Calculated properties

As5P, sheet, +3% biaxial strain in its plane
functional: DFT (LDA)
remark: doubtful
ionization energy: 4.6 eV